ordered CaMgSe0.5S1.5 (Amm2)
functional: DFT (PBEsol)
harmonic mean of the directional hole effective masses: 0.826 m₀
highest zone-center phonon frequency of the computed cell: 343.4 cm-1

Cd7S2Te5 (R3m)
functional: r2SCAN meta-GGA
harmonic mean of the directional hole effective masses: 0.254 m₀

SnPtS2Se2 (Cm)
functional: rev-vdW-DF2
remark: doubtful: the gap is so narrow that the bands may be inverted
harmonic mean of the directional hole effective masses: 0.430 m₀

ordered Ba0.5Ca0.5HfO3 (Imm2)
functional: r2SCAN+D3(BJ)-ATM
remark: doubtful
harmonic mean of the directional hole effective masses: 0.954 m₀

ScYAlN3 (P-3m1)
functional: r2SCAN+SOC
harmonic mean of the directional hole effective masses: 0.452 m₀

Ca3AlGa2Si2TaO14 (C2)
functional: r2SCAN meta-GGA
remark: doubtful
harmonic mean of the directional hole effective masses: 3.502 m₀

SrSnSeO6 (P312)
functional: r2SCAN meta-GGA
remark: doubtful
harmonic mean of the directional hole effective masses: 4.740 m₀

Sc2CaSnO6 (R3)
functional: DFT-LDA
harmonic mean of the directional hole effective masses: 2.781 m₀

AlSnSe3 (P-31m)
functional: r2SCAN+rVV10
remark: doubtful
harmonic mean of the directional hole effective masses: 0.726 m₀

Mg2Zn3CdSe4Te2 (Cm)
functional: HISS
harmonic mean of the directional hole effective masses: 0.426 m₀
mixing energy relative to MgZn2Se2Te and MgCd2Se2Te in the P3m1 structure: 2.544 meV atom⁻¹

NbRhSi (F-43m)
functional: HLE17
harmonic mean of the directional hole effective masses: 0.368 m₀

La4S2TeSeH4 (C2/m)
functional: DFT (PBEsol)
harmonic mean of the directional hole effective masses: 0.686 m₀
Voigt–Reuss–Hill shear modulus: 52.16 GPa
E_Hill: 128.1 GPa
highest zone-center phonon frequency of the computed cell: 1080 cm-1
mixing energy relative to La2SSeH2 and La2STeH2 in the P-3m1 structure: 10.88 meV atom⁻¹
Poisson's ratio (Voigt–Reuss–Hill average): 0.228